Simulation summary

crystal, functional, remark, result
adjacent Fe_Mo–O_S complex in free-standing monolayer 2H-MoS₂, r2SCAN+rVV10, "a lower bound, as the guest's own compounds aren't counted; not checked against measurements", "energy of formation of the uncharged defect in molybdenum-rich conditions, with iron referred to body-centred cubic Fe and oxygen to gaseous O₂ 0.76 eV; energy of formation of the uncharged defect in sulfur-rich conditions, with iron referred to body-centred cubic Fe and oxygen to gaseous O₂ -0.63 eV"
F on Se's site in free-standing monolayer WSe2 (2H) under 4% biaxial tension, r2SCAN+rVV10, "a lower bound, as the guest's own compounds aren't counted; not checked against measurements", "defect formation energy in the neutral charge state, W-rich limit, F₂ gas as the F reservoir -1.08 eV; defect formation energy in the neutral charge state, Se-rich limit, F₂ gas as the F reservoir -0.34 eV"